| compound | space group | theory | result |
|---|---|---|---|
| IrCuAl<sub>2</sub> | #186 | GGA-PBEsol | lowest optical phonon at the zone centre (negative if imaginary) 59.21 cm⁻¹ |
| Bi<sub>3</sub>SbSe<sub>3</sub>Te<sub>3</sub> | #6 | PET-MAD-S 1.6+D3(BJ) (machine-learned potential) | lowest optical phonon at the zone centre (negative if imaginary) 37.23 cm⁻¹ |
| In<sub>5</sub>P<sub>3</sub>Sb<sub>2</sub> | #44 | GGA-PBEsol | lowest optical phonon at the zone centre (negative if imaginary) 32.74 cm⁻¹ |
| YAgF4 | R-3m | SevenNet-l3i5 (machine-learned potential) | lowest optical phonon at the zone centre (negative if imaginary) 59.54 cm⁻¹ |
| FeCoNi | Imm2 | EAM (force field) | lowest optical phonon at the zone centre (negative if imaginary) 154.9 cm⁻¹ |
| CoNiGeSi | #4 | PET-OMat-S (machine-learned potential) | lowest optical phonon at the zone centre (negative if imaginary) 128.1 cm⁻¹ |
| Mg4ZnO5 | Immm | DFT-LDA | lowest optical phonon at the zone centre (negative if imaginary) 146.4 cm⁻¹; mean electronic relative permittivity 3.446; long-wavelength refractive index (mean over directions) 1.856 |
| MgAl<sub>7</sub> | #166 | MEAM (force field) | lowest optical phonon at the zone centre (negative if imaginary) 58.59 cm⁻¹ |